Relaxed structures from a DFT study of interstitial Cu at the intrinsic stacking fault on (111) in AlSb (F-43m)

They can include metastable forms, forms that only their symmetry keeps from distorting, and reference structures, such as a clean host or a free molecule. Many lattices were held, and may come from another functional. Learned potentials proposed many of the starting structures, and made any amorphous part.

A periodic cell with the fault and a point defect at one site (96 Al, 1 Cu and 96 Sb atoms, charge +1), relaxed in r2SCAN:
193
Lattice="13.1117 -7.5701 0 0 15.1401 0 0 0 28.5801" pbc="T T T"
Cu 3.257 1.881 1.327
Sb 8.779 0.022 2.649
Sb 4.407 7.593 2.649
Sb 6.553 -3.777 2.66
Sb 10.91 -3.785 2.667
Sb 4.378 -0.056 2.699
Sb 2.14 3.82 2.699
Sb 6.561 3.789 2.665
Sb 10.928 3.788 2.663
Sb 0.005 7.565 2.66
Sb 8.743 7.572 2.663
Sb 13.107 7.568 2.667
Sb 2.176 11.343 2.666
Al 13.07 -5.062 3.581
Al 6.645 -1.266 3.568
Al 10.939 -1.267 3.57
Al 4.394 2.538 3.602
Al 8.749 2.534 3.57
Al 13.103 2.518 3.569
Al 6.567 6.312 3.57
Al 10.919 6.305 3.569
Al 2.225 6.389 3.568
Al 4.371 10.109 3.57
Al 8.731 10.091 3.569
Al 2.15 13.852 3.581
Sb 13.099 -5.048 6.247
Sb 6.55 -1.259 6.235
Sb 10.92 -1.261 6.239
Sb 8.738 2.525 6.24
Sb 13.104 2.519 6.239
Sb 2.183 6.304 6.235
Sb 6.554 6.307 6.24
Sb 10.922 6.307 6.24
Sb 4.367 10.09 6.239
Sb 8.733 10.092 6.239
Sb 2.176 13.87 6.247
Sb 4.354 2.515 6.26
Al 8.737 -2.526 7.131
Al 13.103 -2.522 7.131
Al 2.164 1.251 7.14
Al 6.558 1.262 7.133
Al 10.921 1.261 7.136
Al 8.739 5.047 7.136
Al 13.101 5.04 7.138
Al 4.37 5.05 7.133
Al 2.179 8.832 7.131
Al 6.551 8.83 7.136
Al 10.914 8.828 7.138
Al 4.366 12.611 7.131
Sb 4.37 -2.523 9.801
Sb 8.738 -2.523 9.802
Sb 2.18 1.26 9.808
Sb 6.552 1.262 9.803
Sb 10.923 1.261 9.805
Sb -0.001 5.048 9.801
Sb 4.368 5.045 9.803
Sb 8.739 5.047 9.806
Sb 13.108 5.045 9.807
Sb 2.183 8.83 9.802
Sb 6.553 8.831 9.805
Sb 10.922 8.831 9.807
Al 10.925 -3.784 10.699
Al 4.368 -0.001 10.701
Al 8.738 0 10.701
Al 13.109 0.001 10.701
Al 2.183 3.785 10.701
Al 6.555 3.785 10.701
Al 10.924 3.784 10.704
Al 4.368 7.57 10.701
Al 8.738 7.57 10.704
Al 13.107 7.568 10.704
Al 2.184 11.355 10.699
Al 6.554 11.354 10.701
Sb 6.556 -3.785 13.385
Sb 10.926 -3.785 13.383
Sb 4.37 0 13.385
Sb 8.74 -0.001 13.385
Sb 2.185 3.785 13.385
Sb 6.555 3.785 13.385
Sb 10.926 3.784 13.387
Sb 0 7.57 13.385
Sb 4.369 7.57 13.385
Sb 8.74 7.57 13.387
Sb 13.11 7.569 13.387
Sb 2.186 11.355 13.383
Al 10.925 -6.308 14.283
Al 4.37 -2.524 14.282
Al 8.741 -2.524 14.283
Al 2.184 1.261 14.283
Al 6.555 1.261 14.283
Al 10.926 1.26 14.283
Al 0 5.047 14.282
Al 4.37 5.046 14.283
Al 8.741 5.046 14.282
Al 2.185 8.832 14.283
Al 6.554 8.831 14.283
Al 0 12.615 14.283
Sb 10.929 -6.308 16.969
Sb 4.374 -2.523 16.968
Sb 8.744 -2.524 16.969
Sb 2.187 1.262 16.969
Sb 6.558 1.261 16.969
Sb 10.928 1.261 16.969
Sb 0.002 5.047 16.968
Sb 4.373 5.047 16.969
Sb 8.745 5.048 16.967
Sb 2.187 8.833 16.969
Sb 6.557 8.832 16.969
Sb 0.003 12.616 16.969
Al 6.559 -3.785 17.858
Al 10.931 -3.785 17.859
Al 0.002 0 17.858
Al 4.373 0 17.857
Al 8.744 -0.001 17.859
Al 2.187 3.785 17.857
Al 6.56 3.786 17.854
Al 10.929 3.785 17.858
Al 0.003 7.571 17.858
Al 4.372 7.571 17.859
Al 8.743 7.571 17.858
Al 2.189 11.357 17.859
Sb 6.56 -3.785 20.534
Sb 10.932 -3.784 20.536
Sb 0.001 -0.001 20.535
Sb 4.375 -0.001 20.534
Sb 8.745 -0.001 20.535
Sb 2.188 3.787 20.534
Sb 6.565 3.789 20.53
Sb 10.93 3.785 20.534
Sb 0.003 7.572 20.535
Sb 4.373 7.571 20.535
Sb 8.744 7.571 20.534
Sb 2.19 11.357 20.536
Al 8.747 -5.046 21.42
Al 2.188 -1.259 21.419
Al 6.56 -1.263 21.42
Al 10.931 -1.261 21.421
Al 0.005 2.522 21.419
Al 4.38 2.527 21.404
Al 8.746 2.523 21.42
Al 2.188 6.31 21.42
Al 6.559 6.311 21.42
Al 10.928 6.307 21.421
Al 0.004 10.095 21.42
Al 4.375 10.095 21.421
Sb 8.75 -5.044 24.098
Sb 2.188 -1.262 24.104
Sb 6.562 -1.264 24.1
Sb 10.931 -1.259 24.1
Sb 0.002 2.524 24.104
Sb 4.409 2.544 24.086
Sb 8.752 2.525 24.1
Sb 2.187 6.313 24.1
Sb 6.564 6.316 24.099
Sb 10.925 6.307 24.1
Sb 0.008 10.099 24.098
Sb 4.376 10.094 24.1
Al 2.224 1.283 24.911
Al 4.376 -2.523 24.985
Al 8.748 -2.524 24.988
Al 6.574 1.256 24.984
Al 10.937 1.265 24.987
Al 8.741 5.046 24.993
Al 13.108 5.05 24.99
Al 0.004 5.05 24.985
Al 4.376 5.064 24.984
Al 2.189 8.837 24.988
Al 6.565 8.838 24.987
Al 10.928 8.826 24.99
Sb 2.14 1.235 27.625
Sb 8.736 -2.526 27.667
Sb 13.077 -2.523 27.667
Sb 6.563 1.26 27.666
Sb 10.929 1.261 27.665
Sb 8.732 5.042 27.672
Sb 13.098 5.036 27.669
Sb 4.372 5.053 27.666
Sb 2.18 8.828 27.667
Sb 6.556 8.834 27.665
Sb 10.91 8.826 27.669
Sb 4.354 12.586 27.667
Al 4.397 -0.041 28.532
Al 2.164 3.828 28.532
Al 6.557 -3.787 28.565
Al 10.906 -3.798 28.573
Al 8.751 -0.005 28.554
Al 6.55 3.782 28.567
Al 10.914 3.779 28.568
Al 13.069 7.546 28.576
Al -0.001 7.572 28.565
Al 4.371 7.581 28.554
Al 8.729 7.563 28.568
Al 2.163 11.344 28.573

A periodic cell with the fault and a point defect at one site (96 Al, 1 Cu and 96 Sb atoms, charge +1), relaxed in r2SCAN:
193
Lattice="13.1117 -7.5701 0 0 15.1401 0 0 0 28.5801" pbc="T T T"
Sb 6.573 3.795 2.646
Sb 6.565 -3.781 2.656
Sb 10.932 -3.778 2.652
Sb 0.007 0.004 2.651
Sb 4.381 0.004 2.651
Sb 8.752 0.004 2.657
Sb 2.194 3.792 2.651
Sb 10.936 3.789 2.653
Sb 0.008 7.576 2.656
Sb 4.379 7.577 2.657
Sb 8.75 7.576 2.654
Sb 2.195 11.356 2.652
Al 8.75 -5.042 3.543
Al 2.194 -1.26 3.528
Al 6.565 -1.257 3.54
Al 10.937 -1.257 3.545
Al 0.006 2.53 3.528
Al 4.388 2.533 3.517
Al 8.752 2.527 3.54
Al 2.194 6.315 3.54
Al 6.565 6.316 3.54
Al 10.933 6.312 3.537
Al 0.008 10.099 3.543
Al 4.38 10.101 3.545
Sb 8.751 -5.042 6.222
Sb 13.106 -5.035 6.211
Sb 6.566 -1.26 6.22
Sb 10.937 -1.258 6.226
Sb 8.755 2.528 6.22
Sb 4.418 2.551 6.196
Sb 2.191 6.317 6.22
Sb 6.566 6.318 6.22
Sb 10.929 6.31 6.216
Sb 0.009 10.1 6.222
Sb 4.379 10.101 6.226
Sb 2.193 13.868 6.211
Al 2.221 1.283 6.962
Al 4.383 -2.516 7.115
Al 8.751 -2.52 7.11
Al 6.577 1.259 7.106
Al 10.937 1.266 7.112
Al 8.746 5.05 7.11
Al 0.012 5.054 7.115
Al 4.379 5.067 7.106
Al 13.109 5.053 7.11
Al 2.193 8.839 7.11
Al 6.565 8.84 7.112
Al 10.93 8.827 7.11
Sb 2.124 1.227 9.666
Sb 8.734 -2.521 9.787
Sb 13.099 -2.53 9.799
Sb 6.557 1.267 9.786
Sb 10.924 1.257 9.789
Sb 4.376 5.046 9.786
Sb 8.742 5.048 9.787
Sb 13.102 5.035 9.788
Sb 2.183 8.825 9.787
Sb 6.55 8.833 9.789
Sb 10.911 8.83 9.788
Sb 4.358 12.609 9.799
Al 6.555 -3.785 10.691
Al 10.91 -3.791 10.686
Al 4.379 -0.005 10.659
Al 8.74 -0.002 10.691
Al 2.185 3.795 10.659
Al 6.561 3.789 10.684
Al 10.918 3.777 10.692
Al -0.001 7.57 10.691
Al 4.367 7.572 10.691
Al 8.729 7.568 10.692
Al 13.076 7.55 10.689
Al 2.171 11.345 10.686
Cu 2.857 1.648 12.079
Sb 6.555 -3.777 13.377
Sb 10.899 -3.796 13.37
Sb 0.004 0.003 13.389
Sb 4.412 0 13.422
Sb 8.75 0.004 13.378
Sb 2.206 3.821 13.421
Sb 6.576 3.797 13.371
Sb 10.929 3.785 13.378
Sb 0.006 7.566 13.377
Sb 4.378 7.577 13.378
Sb 8.742 7.573 13.378
Sb 2.162 11.338 13.37
Al 8.732 -2.512 14.294
Al 13.054 -2.522 14.279
Al 6.6 1.298 14.304
Al 10.935 1.263 14.289
Al 13.107 5.041 14.292
Al 4.423 5.067 14.304
Al 8.755 5.055 14.291
Al 2.19 8.819 14.294
Al 6.561 8.839 14.289
Al 10.919 8.831 14.292
Al 4.343 12.567 14.279
Al 2.15 1.241 14.432
Sb 10.934 -6.302 16.973
Sb 4.378 -2.518 16.962
Sb 8.751 -2.516 16.974
Sb 6.576 1.274 16.982
Sb 10.939 1.268 16.971
Sb 0.008 5.051 16.962
Sb 4.391 5.059 16.982
Sb 8.753 5.054 16.972
Sb 2.197 8.837 16.974
Sb 6.567 8.84 16.971
Sb 0.009 12.621 16.973
Sb 2.201 1.271 17.07
Al 6.567 -3.779 17.866
Al 10.936 -3.78 17.87
Al 4.409 -0.006 17.884
Al 8.76 0.005 17.875
Al 2.199 3.822 17.884
Al 6.574 3.796 17.88
Al 10.935 3.79 17.871
Al 0.011 7.577 17.866
Al 4.384 7.584 17.874
Al 8.749 7.575 17.871
Al 13.1 7.563 17.887
Al 2.194 11.361 17.87
Sb 6.565 -3.777 20.538
Sb 10.937 -3.778 20.541
Sb 8.754 0.007 20.544
Sb 6.569 3.793 20.549
Sb 10.937 3.791 20.542
Sb 0.011 7.574 20.538
Sb 4.382 7.578 20.544
Sb 8.752 7.577 20.542
Sb 2.197 11.361 20.541
Sb 0.008 0.005 20.554
Sb 4.387 0.003 20.552
Sb 2.196 3.798 20.552
Al 8.75 -5.04 21.43
Al 2.197 -1.258 21.435
Al 6.573 -1.258 21.439
Al 10.939 -1.255 21.434
Al 0.009 2.532 21.435
Al 4.384 2.531 21.434
Al 8.755 2.529 21.436
Al 2.197 6.322 21.439
Al 6.567 6.317 21.436
Al 10.933 6.312 21.438
Al 0.011 10.098 21.43
Al 4.382 10.101 21.434
Sb 8.751 -5.04 24.104
Sb 2.196 -1.256 24.107
Sb 6.568 -1.257 24.11
Sb 10.937 -1.256 24.107
Sb 0.01 2.53 24.107
Sb 4.381 2.53 24.107
Sb 8.753 2.529 24.108
Sb 2.196 6.316 24.11
Sb 6.567 6.316 24.108
Sb 10.937 6.314 24.109
Sb 0.011 10.098 24.104
Sb 4.381 10.1 24.107
Al 10.936 -6.302 24.994
Al 4.382 -2.518 24.996
Al 8.753 -2.518 24.997
Al 2.196 1.268 24.995
Al 6.567 1.268 24.995
Al 10.938 1.267 24.996
Al 0.011 5.054 24.996
Al 4.382 5.054 24.995
Al 8.752 5.053 24.996
Al 2.196 8.839 24.997
Al 6.567 8.839 24.996
Al 0.011 12.621 24.994
Sb 10.936 -6.302 27.669
Sb 4.381 -2.518 27.671
Sb 8.751 -2.518 27.671
Sb 2.195 1.267 27.669
Sb 6.567 1.267 27.67
Sb 10.937 1.267 27.671
Sb 0.01 5.053 27.671
Sb 4.381 5.054 27.67
Sb 8.754 5.054 27.669
Sb 2.195 8.837 27.671
Sb 6.566 8.838 27.671
Sb 0.01 12.622 27.669
Al 6.566 -3.78 28.559
Al 10.936 -3.779 28.555
Al 0.01 0.005 28.554
Al 4.381 0.006 28.554
Al 8.752 0.005 28.559
Al 2.196 3.791 28.554
Al 6.569 3.792 28.551
Al 10.937 3.79 28.557
Al 0.01 7.576 28.559
Al 4.381 7.577 28.559
Al 8.751 7.577 28.557
Al 2.196 11.36 28.555

A periodic cell with the fault and a point defect at one site (96 Al, 1 Cu and 96 Sb atoms, charge +1), relaxed in r2SCAN:
193
Lattice="13.1117 -7.5701 0 0 15.1401 0 0 0 28.5801" pbc="T T T"
Al 10.891 -3.798 0.007
Al 2.217 3.804 0.033
Al 13.083 7.546 0.007
Sb 6.553 -3.784 2.665
Sb 10.919 -3.784 2.674
Sb 4.371 0.005 2.662
Sb 8.741 0.003 2.665
Sb 2.175 3.779 2.689
Sb 6.559 3.789 2.666
Sb 10.925 3.783 2.665
Sb 0.004 7.568 2.662
Sb 4.375 7.571 2.666
Sb 8.743 7.571 2.666
Sb 13.108 7.564 2.674
Sb 2.188 11.354 2.665
Al 13.096 -5.055 3.567
Al 6.558 -1.262 3.557
Al 10.924 -1.258 3.557
Al 4.379 2.526 3.56
Al 8.742 2.525 3.562
Al 2.191 6.315 3.56
Al 6.559 6.311 3.562
Al 10.921 6.304 3.564
Al 0 10.096 3.557
Al 4.372 10.094 3.562
Al 8.734 10.092 3.564
Al 2.187 13.875 3.557
Sb 8.742 -5.044 6.234
Sb 2.19 -1.259 6.228
Sb 6.558 -1.258 6.229
Sb 10.931 -1.258 6.228
Sb 0 2.524 6.236
Sb 4.373 2.526 6.231
Sb 8.743 2.526 6.233
Sb 2.188 6.31 6.231
Sb 6.56 6.311 6.233
Sb 10.929 6.309 6.234
Sb 0.003 10.094 6.229
Sb 4.373 10.095 6.233
Al 10.926 -6.308 7.125
Al 4.374 -2.521 7.122
Al 8.745 -2.519 7.119
Al 2.189 1.263 7.122
Al 6.559 1.264 7.122
Al 10.929 1.265 7.122
Al 0.003 5.05 7.122
Al 8.744 5.048 7.125
Al 4.375 5.05 7.122
Al 2.188 8.834 7.122
Al 6.558 8.834 7.125
Al 0.005 12.619 7.119
Sb 10.93 -6.306 9.796
Sb 4.375 -2.52 9.794
Sb 8.746 -2.519 9.792
Sb 2.19 1.265 9.794
Sb 6.56 1.264 9.794
Sb 10.931 1.265 9.794
Sb 0.004 5.05 9.794
Sb 4.375 5.05 9.794
Sb 8.746 5.049 9.796
Sb 2.189 8.835 9.794
Sb 6.56 8.835 9.796
Sb 0.006 12.62 9.792
Al 6.561 -3.781 10.689
Al 10.931 -3.782 10.688
Al 0.005 0.003 10.688
Al 4.375 0.003 10.689
Al 8.746 0.003 10.689
Al 2.19 3.788 10.688
Al 6.561 3.788 10.689
Al 10.933 3.788 10.689
Al 0.005 7.573 10.689
Al 4.375 7.574 10.689
Al 8.745 7.573 10.691
Al 2.19 11.358 10.689
Sb 6.564 -3.78 13.375
Sb 10.933 -3.781 13.374
Sb 0.006 0.004 13.374
Sb 4.377 0.004 13.375
Sb 8.748 0.004 13.375
Sb 2.192 3.789 13.375
Sb 6.563 3.788 13.374
Sb 10.934 3.789 13.375
Sb 0.006 7.574 13.375
Sb 4.377 7.575 13.374
Sb 8.747 7.574 13.376
Sb 2.192 11.359 13.375
Al 10.933 -6.305 14.271
Al 4.377 -2.52 14.271
Al 8.749 -2.519 14.272
Al 2.192 1.265 14.27
Al 6.562 1.265 14.271
Al 10.933 1.266 14.271
Al 0.006 5.051 14.27
Al 4.379 5.052 14.267
Al 8.748 5.05 14.271
Al 2.191 8.836 14.271
Al 6.562 8.836 14.271
Al 0.007 12.622 14.272
Sb 10.933 -6.305 16.96
Sb 4.38 -2.519 16.959
Sb 8.752 -2.518 16.961
Sb 2.194 1.266 16.959
Sb 6.565 1.265 16.96
Sb 10.935 1.268 16.959
Sb 0.008 5.052 16.959
Sb 4.385 5.055 16.954
Sb 8.75 5.051 16.959
Sb 2.193 8.837 16.96
Sb 6.564 8.837 16.958
Sb 0.01 12.623 16.961
Al 6.566 -3.78 17.848
Al 10.937 -3.782 17.848
Al 0.008 0.007 17.848
Al 4.38 0.003 17.848
Al 8.751 0.005 17.849
Al 2.2 3.793 17.833
Al 6.566 3.789 17.848
Al 10.936 3.791 17.848
Al 0.008 7.576 17.847
Al 4.379 7.577 17.848
Al 8.747 7.573 17.848
Al 2.195 11.361 17.849
Sb 6.571 -3.779 20.525
Sb 10.935 -3.78 20.532
Sb 0.009 0.004 20.532
Sb 4.382 0.001 20.527
Sb 8.751 0.007 20.527
Sb 2.229 3.81 20.513
Sb 6.572 3.79 20.526
Sb 10.94 3.794 20.525
Sb 0.007 7.579 20.526
Sb 4.384 7.581 20.526
Sb 8.745 7.572 20.527
Sb 2.197 11.36 20.527
Al 0.045 2.549 21.341
Al 8.748 -5.049 21.417
Al 2.197 -1.258 21.411
Al 6.568 -1.258 21.414
Al 10.936 -1.254 21.411
Al 4.394 2.522 21.411
Al 8.758 2.53 21.413
Al 2.196 6.329 21.411
Al 6.561 6.311 21.419
Al 10.928 6.315 21.417
Al 0.01 10.102 21.414
Al 4.385 10.103 21.413
Sb 13.075 -5.069 24.055
Sb 6.557 -1.26 24.093
Sb 10.899 -1.258 24.095
Sb 4.383 2.525 24.093
Sb 8.75 2.526 24.091
Sb 2.194 6.318 24.093
Sb 6.553 6.307 24.099
Sb 10.92 6.301 24.095
Sb 0.002 10.093 24.093
Sb 4.378 10.099 24.091
Sb 8.732 10.091 24.095
Sb 2.175 13.852 24.094
Al 4.378 -2.522 24.991
Al 8.727 -2.533 24.999
Al 13.097 -2.476 24.962
Al 2.219 1.225 24.962
Al 6.571 1.26 24.981
Al 10.932 1.267 24.991
Al 4.371 5.047 24.994
Al 8.735 5.044 24.994
Al 13.096 5.039 24.999
Al 2.192 8.846 24.981
Al 6.551 8.828 24.994
Al 10.891 8.811 25.003
Cu 1.085 3.15 26.339
Sb 10.928 -6.308 27.674
Sb 4.374 -2.513 27.667
Sb 8.731 -2.52 27.673
Sb 13.073 -2.485 27.708
Sb 2.199 1.209 27.708
Sb 6.6 1.286 27.656
Sb 10.937 1.26 27.667
Sb 13.109 5.037 27.673
Sb 4.382 5.053 27.672
Sb 8.749 5.052 27.67
Sb 6.565 8.836 27.67
Sb 2.229 8.858 27.655
Al 4.467 -0.002 28.575
Al 8.76 -0.002 28.576
Al 6.57 3.798 28.577
Al 10.925 3.782 28.575
Al 4.389 7.576 28.577
Al 8.74 7.569 28.575
Al 0.046 7.655 28.575
Al 2.192 11.373 28.576
Al 6.553 11.355 28.575

A periodic cell with the fault and a point defect at one site (96 Al, 1 Cu and 96 Sb atoms, charge +1), relaxed in r2SCAN:
193
Lattice="13.1117 -7.5701 0 0 15.1401 0 0 0 28.5801" pbc="T T T"
Cu 2.23 1.295 1.716
Sb 10.922 -3.783 2.654
Sb 4.397 -0.02 2.675
Sb 8.754 0.009 2.653
Sb 13.102 0.006 2.653
Sb 2.183 3.822 2.678
Sb 6.556 3.785 2.654
Sb 10.927 3.778 2.653
Sb 4.384 7.578 2.653
Sb 8.735 7.576 2.654
Sb 13.101 7.563 2.667
Sb 6.555 11.346 2.653
Sb 2.184 11.35 2.654
Al 8.744 -5.047 3.564
Al 13.097 -5.035 3.572
Al 6.623 -1.295 3.582
Al 10.929 -1.265 3.565
Al 4.382 2.53 3.57
Al 8.738 2.527 3.564
Al 6.556 6.304 3.564
Al 10.877 6.281 3.577
Al 2.189 6.388 3.583
Al 0 10.097 3.564
Al 4.369 10.098 3.565
Al 2.188 13.859 3.573
Sb 2.184 -1.259 6.241
Sb 6.551 -1.261 6.244
Sb 10.923 -1.262 6.234
Sb 0.002 2.52 6.24
Sb 4.364 2.519 6.239
Sb 8.742 2.524 6.234
Sb 13.11 2.52 6.234
Sb 2.184 6.304 6.245
Sb 6.557 6.308 6.234
Sb 10.93 6.31 6.241
Sb 4.369 10.09 6.234
Sb 8.737 10.093 6.234
Al 10.921 -6.305 7.13
Al 8.742 -2.526 7.131
Al 13.104 -2.524 7.13
Al 2.183 1.26 7.139
Al 6.558 1.266 7.129
Al 10.925 1.261 7.13
Al 4.376 5.045 7.129
Al 8.739 5.045 7.129
Al 2.184 8.834 7.132
Al 6.555 8.83 7.13
Al 0.001 12.61 7.13
Al 4.367 12.61 7.13
Sb 8.738 -2.525 9.801
Sb 13.109 -2.527 9.8
Sb 2.183 1.259 9.806
Sb 6.553 1.26 9.8
Sb 10.924 1.259 9.8
Sb 4.369 5.043 9.8
Sb 8.741 5.045 9.8
Sb 13.11 5.044 9.8
Sb 2.183 8.828 9.802
Sb 6.553 8.829 9.8
Sb 10.924 8.83 9.8
Sb 4.367 12.614 9.801
Al 10.923 -3.787 10.699
Al 4.37 -0.003 10.7
Al 8.739 -0.002 10.698
Al 13.109 -0.003 10.698
Al 2.183 3.784 10.7
Al 6.555 3.783 10.698
Al 10.925 3.782 10.698
Al 4.369 7.567 10.698
Al 8.739 7.568 10.698
Al 13.108 7.567 10.7
Al 2.183 11.352 10.699
Al 6.553 11.352 10.698
Sb 10.924 -3.787 13.383
Sb 4.369 -0.003 13.383
Sb 8.738 -0.002 13.382
Sb 13.109 -0.003 13.382
Sb 2.183 3.783 13.383
Sb 6.554 3.783 13.382
Sb 10.924 3.782 13.382
Sb 4.368 7.567 13.382
Sb 8.739 7.568 13.382
Sb 13.109 7.567 13.383
Sb 2.183 11.352 13.383
Sb 6.553 11.352 13.382
Al 8.738 -2.526 14.28
Al 13.109 -2.526 14.281
Al 2.183 1.259 14.28
Al 6.553 1.26 14.281
Al 10.924 1.259 14.281
Al 4.368 5.044 14.281
Al 8.739 5.045 14.28
Al 13.109 5.044 14.281
Al 2.183 8.829 14.281
Al 6.553 8.829 14.281
Al 10.923 8.83 14.281
Al 4.368 12.614 14.281
Sb 10.924 -6.309 16.967
Sb 8.739 -2.523 16.966
Sb 13.11 -2.523 16.967
Sb 2.184 1.261 16.966
Sb 6.555 1.261 16.967
Sb 10.925 1.261 16.966
Sb 4.37 5.047 16.967
Sb 8.741 5.047 16.966
Sb 13.11 5.046 16.967
Sb 2.184 8.831 16.966
Sb 6.554 8.831 16.966
Sb 4.37 12.616 16.967
Al 13.11 -7.57 17.855
Al 6.555 -3.786 17.857
Al 10.925 -3.785 17.856
Al 4.37 0 17.855
Al 8.741 0 17.858
Al 13.11 0 17.858
Al 2.184 3.785 17.855
Al 6.556 3.785 17.856
Al 10.925 3.784 17.857
Al 4.37 7.57 17.858
Al 8.739 7.57 17.858
Al 2.184 11.354 17.856
Sb 13.11 -7.569 20.532
Sb 6.556 -3.784 20.534
Sb 10.923 -3.782 20.532
Sb 4.371 0.001 20.532
Sb 8.741 0.001 20.534
Sb 2.185 3.788 20.532
Sb 6.558 3.788 20.532
Sb 10.925 3.786 20.534
Sb -0.001 7.572 20.534
Sb 4.37 7.572 20.534
Sb 8.739 7.571 20.534
Sb 2.185 11.354 20.532
Al 8.741 -5.046 21.421
Al 13.11 -5.044 21.411
Al 2.185 -1.262 21.411
Al 6.557 -1.261 21.419
Al 10.927 -1.26 21.421
Al 4.372 2.526 21.41
Al 8.74 2.524 21.421
Al 13.11 2.526 21.421
Al 2.185 6.311 21.419
Al 6.554 6.31 21.422
Al 10.924 6.309 21.418
Al 4.371 10.096 21.421
Sb 8.741 -5.045 24.1
Sb 13.098 -5.036 24.095
Sb 6.559 -1.261 24.098
Sb 10.927 -1.259 24.101
Sb 4.387 2.535 24.093
Sb 8.741 2.525 24.101
Sb 2.185 6.314 24.098
Sb 6.555 6.312 24.101
Sb 10.923 6.309 24.098
Sb -0.001 10.096 24.1
Sb 4.372 10.096 24.1
Sb 2.185 13.865 24.095
Al 2.188 1.266 24.893
Al 4.378 -2.522 24.99
Al 8.744 -2.522 24.987
Al 6.561 1.258 24.99
Al 10.927 1.264 24.988
Al 8.738 5.048 24.987
Al 13.104 5.048 24.989
Al 0.003 5.056 24.99
Al 4.368 5.056 24.99
Al 2.186 8.837 24.987
Al 6.556 8.834 24.988
Al 10.922 8.828 24.989
Sb 2.183 1.261 27.616
Sb 10.923 -6.301 27.67
Sb 8.738 -2.521 27.665
Sb 13.104 -2.524 27.671
Sb 6.556 1.269 27.671
Sb 10.926 1.263 27.666
Sb 4.376 5.045 27.671
Sb 8.743 5.049 27.665
Sb 2.185 8.83 27.665
Sb 6.555 8.833 27.666
Sb 0.003 12.611 27.669
Sb 4.365 12.612 27.67
Al 13.1 7.563 28.547
Al 6.558 -3.784 28.557
Al 10.919 -3.78 28.56
Al 4.38 -0.007 28.552
Al 8.742 0 28.556
Al 2.183 3.797 28.553
Al 6.562 3.79 28.56
Al 10.924 3.786 28.557
Al 0 7.573 28.556
Al 4.369 7.573 28.556
Al 8.739 7.57 28.557
Al 2.184 11.349 28.56
